Q: What does DFT-PBE give for Cs2PdSb2 (Cmcm)?
A: The ΔHf is -0.51 eV/atom.

Task: estimate the DFT (r2SCAN) result for full-Heusler GaRu2Ti.
Answer: ΔHf -0.68 eV/atom

Task: estimate the DFT-PBEsol result for AgCd2InSe4 (I-4).
Answer: ΔHf -0.47 eV/atom

Task: estimate the DFT (r2SCAN) result for Ti2SnB (R-3m).
Answer: ΔHf -0.57 eV/atom